Calculated properties

crystal	symmetry	case	method	volume per atom [Å3/atom]
Zn6S3Se2Te	P3m1	(0001)-plane biaxial strain: +1.5%	HSEsol+SOC	22.1